Task: estimate the r²SCAN result for tetragonal Hg₂GeSiAs₄ in I4̄.
Answer: density 6.72 g/cm³, energy above competing phases 43 meV/atom, cohesive energy 2.64 eV/atom and states at Fermi level 0.00 per eV per atom

Q: What does r²SCAN give for monoclinic LaYO₂(O₂) in Cm?
A: The density is 5.69 g/cm³ and the energy above competing phases is 30 meV/atom.

Q: What does r²SCAN give for orthorhombic HoFeRu in Imma?
A: The density is 10.52 g/cm³, the energy above competing phases is 10 meV/atom and the states at Fermi level is 0.79 per eV per atom.

Task: estimate the r2SCAN+rVV10 result for BiRhTe in P213.
Answer: density 10.45 g/cm³, energy above competing phases -80 meV/atom and cohesive energy 4.06 eV/atom
In the lab, BiRhTe (pyrite type) shows a density of 10.61 g/cm³ (298 K, X-ray density).

Task: estimate the rev-vdW-DF2 result for rhombohedral Ca₄S₃ in R3̄m.
Answer: density 2.39 g/cm³, energy above competing phases 42 meV/atom and states at Fermi level 0.24 per eV per atom

Q: What does r²SCAN give for cubic Ba₂HfTiO₆ in Fm3̄m?
A: The density is 7.29 g/cm³, the energy above competing phases is 5 meV/atom and the cohesive energy is 6.74 eV/atom.

Q: What does r²SCAN give for tetragonal Mn₂Fe₃Ge in I4₁/amd?
A: The density is 7.84 g/cm³, the energy above competing phases is 85 meV/atom, the cohesive energy is 4.07 eV/atom and the states at Fermi level is 0.52 per eV per atom.

Q: What does r²SCAN give for K3AuTe in Pnma?
A: The density is 3.47 g/cm³, the energy above competing phases is 92 meV/atom and the cohesive energy is 2.43 eV/atom.

Task: estimate the r²SCAN result for theta-dinickel silicide in P6₃/mmc.
Answer: density 7.56 g/cm³, energy above competing phases 50 meV/atom, cohesive energy 5.14 eV/atom and states at Fermi level 0.56 per eV per atom
Experiment gives it a density of 7.91 g/cm³ (θ, hexagonal, high-temperature).

Q: What does r2SCAN+rVV10 give for Ga3Te in R-3m?
A: The density is 6.35 g/cm³, the energy above competing phases is 202 meV/atom, the cohesive energy is 2.91 eV/atom and the states at Fermi level is 0.38 per eV per atom.

Task: estimate the r2SCAN+rVV10 result for rhombohedral Bi₃AsTe₆ in R3m.
Answer: density 7.33 g/cm³, energy above competing phases 21 meV/atom and cohesive energy 2.75 eV/atom

Task: estimate the r²SCAN result for hexagonal MgAu₂Ga₂ in P6₃/mmc.
Answer: density 9.44 g/cm³, energy above competing phases 22 meV/atom, cohesive energy 3.20 eV/atom and states at Fermi level 0.37 per eV per atom

Task: estimate the r²SCAN result for cubic Pd₂NbAl in Fm3̄m.
Answer: density 8.81 g/cm³, energy above competing phases 147 meV/atom, cohesive energy 5.04 eV/atom and states at Fermi level 0.55 per eV per atom

Task: estimate the r²SCAN result for orthorhombic Y₂ZrO₅ in Pnma.
Answer: density 5.31 g/cm³, energy above competing phases 85 meV/atom and cohesive energy 7.28 eV/atom

Q: What does r2SCAN+rVV10 give for trigonal TlPt₂Se₃ in P3̄m1?
A: The density is 9.95 g/cm³, the energy above competing phases is -63 meV/atom and the cohesive energy is 4.25 eV/atom.

Task: estimate the r²SCAN result for Rh2Se3 in Pbcn.
Answer: density 8.02 g/cm³, energy above competing phases -11 meV/atom, cohesive energy 4.20 eV/atom and states at Fermi level 0.06 per eV per atom

Task: estimate the r2SCAN+rVV10 result for hexagonal cesium tetrafluoroaluminate in P6̄2m.
Answer: density 4.18 g/cm³, energy above competing phases -15 meV/atom and cohesive energy 5.03 eV/atom

Task: estimate the r²SCAN result for Zr2GeTe in R3m.
Answer: density 7.00 g/cm³, energy above competing phases 23 meV/atom, cohesive energy 5.34 eV/atom and states at Fermi level 0.10 per eV per atom

Q: What does r2SCAN+U give for monoclinic ZnNiSi₂O₆ in C2/c?
A: The density is 4.26 g/cm³ and the energy above competing phases is 11 meV/atom.

Q: What does r²SCAN give for tetragonal CaRu₂Si₂ in I4/mmm?
A: The density is 5.88 g/cm³, the energy above competing phases is -90 meV/atom, the cohesive energy is 5.59 eV/atom and the states at Fermi level is 0.29 per eV per atom.

Task: estimate the r2SCAN+rVV10 result for tetragonal Ba₅CdZn₂ in I4/mcm.
Answer: density 4.65 g/cm³, energy above competing phases 31 meV/atom, cohesive energy 2.14 eV/atom and states at Fermi level 0.70 per eV per atom

Q: What does r2SCAN+U give for orthorhombic manganese titanate in Pnma?
A: The density is 4.84 g/cm³ and the energy above competing phases is 51 meV/atom.
Measurements on MnTiO3 (pyrophanite, R-3) find a density of 4.54 g/cm³.

Q: What does r²SCAN give for Y4ZnSe3 in I4/mmm?
A: The density is 5.63 g/cm³, the energy above competing phases is 13 meV/atom, the cohesive energy is 4.83 eV/atom and the states at Fermi level is 0.34 per eV per atom.

Task: estimate the r2SCAN+rVV10 result for tetragonal YTlSn in I4₁/amd.
Answer: density 8.81 g/cm³, energy above competing phases 25 meV/atom, cohesive energy 3.96 eV/atom and states at Fermi level 0.40 per eV per atom

Task: estimate the r²SCAN result for YRh2 in Fd-3m.
Answer: density 9.29 g/cm³, energy above competing phases -84 meV/atom, cohesive energy 5.77 eV/atom and states at Fermi level 0.48 per eV per atom

Q: What does r2SCAN+rVV10 give for monoclinic AgVOF₄ in P2₁/c?
A: The density is 4.90 g/cm³, the energy above competing phases is -78 meV/atom and the cohesive energy is 4.56 eV/atom.

Q: What does r²SCAN give for trigonal chromium(III) selenide in P3̄1c?
A: The density is 5.53 g/cm³, the energy above competing phases is -25 meV/atom, the cohesive energy is 3.74 eV/atom and the states at Fermi level is 0.04 per eV per atom.
Experiment gives Cr2Se3 (M (monoclinic, I2/m), C2/m) a density of 5.84 g/cm³ (X-ray density). Experiment gives Cr2Se3 (phase not stated) a cohesive energy of 3.47 eV per atom (heats of formation).

Task: estimate the r²SCAN result for Nd2NiSb4 in P-4m2.
Answer: density 7.47 g/cm³, energy above competing phases 10 meV/atom and states at Fermi level 0.45 per eV per atom

Q: What does r²SCAN give for tetragonal thallium perrhenate?
A: The density is 6.89 g/cm³, the energy above competing phases is -171 meV/atom and the cohesive energy is 5.16 eV/atom.
In experiments on TlReO4 (phase not stated), the density is 6.89 g/cm³.

Task: estimate the r2SCAN+U result for monoclinic CuV₄O₁₁ in Cm.
Answer: density 3.99 g/cm³ and energy above competing phases 34 meV/atom

Q: What does r²SCAN give for monoclinic CsK(ClO₄)₂ in P2₁/m?
A: The density is 2.94 g/cm³, the energy above competing phases is 30 meV/atom and the cohesive energy is 2.97 eV/atom.

Task: estimate the r²SCAN result for β-zinc pyrovanadate.
Answer: density 4.30 g/cm³, energy above competing phases 23 meV/atom and cohesive energy 5.15 eV/atom